First-principles data

Formula; Case; Theory; Remark; Result
bare anatase TiO2(101); one impact of a neutral 25 eV Ar atom, along the surface normal, aiming point 0.1 Å from the uppermost Ti atom, trajectory missing O at the top by 1.58 Å and Ti 0.9 Å below the top by 0.10 Å, 0 K slab, depth d > 0 below the host's highest atom, d < 0 above it; r2SCAN molecular dynamics; one trajectory, not a mean; "projectile depth d(t = 1.2 fs) -3.37 Å; projectile depth d(t = 7.1 fs) -2.72 Å; projectile depth d(t = 13 fs) -2.07 Å; projectile depth d(t = 18.9 fs) -1.43 Å; projectile depth d(t = 26.3 fs) -0.72 Å; projectile depth d(t = 29 fs) -0.56 Å"
(110) face of tungsten, initially clean, with 14.2 F per nm² added; one impact of a neutral 15 eV Ar atom, polar angle 0°, incoming line 1.68 Å from F (1.6 Å above top) and 1.37 Å from F (1.3 Å above top), 0 K substrate, depths below the host's highest atom, negative above it; r2SCAN molecular dynamics; one trajectory, not a mean; "projectile depth d(t = 71.4 fs) -1.61 Å; projectile depth d(t = 87 fs) -2.17 Å; projectile depth d(t = 101.1 fs) -2.80 Å; projectile depth d(t = 114.6 fs) -3.43 Å; projectile depth d(t = 127.9 fs) -4.06 Å"
bare Si(100)-p(2×2) surface with asymmetric dimers; one impact of a neutral 12 eV H atom, projectile launched perpendicular to the surface, aimed to miss top-layer silicon by 1.79 Å and silicon 1.4 Å deep by 0.84 Å, 0 K substrate, depths taken from the highest host atom, negative above it; r2SCAN molecular dynamics; "the slab is thin for this impact; one trajectory, not a mean"; "projectile depth d(t = 0.2 fs) -2.51 Å; projectile depth d(t = 1.5 fs) -1.88 Å; projectile depth d(t = 2.8 fs) -1.25 Å; projectile depth d(t = 4 fs) -0.62 Å; projectile depth d(t = 5.3 fs) 0.01 Å; projectile depth d(t = 6.6 fs) 0.63 Å"
a-SiO2 surface at a free OH coverage of 1.4 per nm²; one impact of a neutral 5 eV F atom, incident along the normal, aimed at a point 0.1 Å from the highest Si atom, on a line that passes 1.28 Å from O at the top and 1.96 Å from H 0.1 Å above the top, slab at 0 K, depths below the host's highest atom, negative above it; r2SCAN molecular dynamics; "one trajectory, not a mean; a learned potential made the glass"; "projectile depth d(t = 1.3 fs) -2.56 Å; projectile depth d(t = 9.9 fs) -1.93 Å; projectile depth d(t = 18.5 fs) -1.30 Å; projectile depth d(t = 28 fs) -0.70 Å; projectile depth d(t = 34 fs) -0.47 Å; projectile depth d(t = 47.5 fs) -0.63 Å"
bare TiN(100); one impact of a neutral 50 eV Ar atom, incident along the normal, aimed at a point 0.1 Å from the highest atom, which is N, on a line that passes 0.10 Å from N at the top and 0.10 Å from Ti 2.2 Å below the top, slab at 0 K, depths below the host's highest atom, negative above it; r2SCAN molecular dynamics; one trajectory, not a mean; "projectile depth d(t = 0.8 fs) -3.57 Å; projectile depth d(t = 5 fs) -2.92 Å; projectile depth d(t = 9.2 fs) -2.27 Å; projectile depth d(t = 13.5 fs) -1.62 Å; projectile depth d(t = 18.4 fs) -0.99 Å; projectile depth d(t = 20.7 fs) -0.74 Å"
bare α-Al2O3(0001); one impact of a neutral 25 eV Ar atom, incident along the normal, on a line that passes 0.74 Å from O 0.1 Å below the top and 1.36 Å from Al at the top, slab at 0 K, depths below the host's highest atom, negative above it; r2SCAN molecular dynamics; one trajectory, not a mean; "projectile depth d(t = 72 fs) -1.00 Å; projectile depth d(t = 90.6 fs) -1.59 Å; projectile depth d(t = 109.1 fs) -2.22 Å; projectile depth d(t = 126.5 fs) -2.85 Å; projectile depth d(t = 142.9 fs) -3.44 Å"
clean Cu(111); one impact of a neutral 5 eV O atom, normally incident, aimed 0.71 Å from one top-layer Cu atom and 1.90 Å from another, substrate temperature 0 K, depths relative to the highest substrate atom, negative above it; r2SCAN molecular dynamics; one trajectory, not a mean; "projectile depth d(t = 1.2 fs) -2.81 Å; projectile depth d(t = 9 fs) -2.17 Å; projectile depth d(t = 15.8 fs) -1.54 Å; projectile depth d(t = 22.2 fs) -1.05 Å; projectile depth d(t = 24.7 fs) -1.00 Å; projectile depth d(t = 32.5 fs) -1.05 Å"
hydroxylated monoclinic HfO2(-111) with 2.3 singly coordinated and 2.3 bridging OH per nm², after OH-for-F exchange at 4.6 per nm²; one impact of a neutral 25 eV Ar atom, at normal incidence onto a 0 K slab, aimed 0.1 Å from the highest Hf, flight line 1.88 Å from F (0.6 Å above the top) and 0.10 Å from Hf (0.4 Å below the top), depth below the top host atom, heights above it negative; r2SCAN molecular dynamics; one trajectory, not a mean; "projectile depth d(t = 1.2 fs) -4.02 Å; projectile depth d(t = 7.1 fs) -3.37 Å; projectile depth d(t = 13 fs) -2.72 Å; projectile depth d(t = 18.9 fs) -2.07 Å; projectile depth d(t = 24.9 fs) -1.46 Å; projectile depth d(t = 30 fs) -1.13 Å"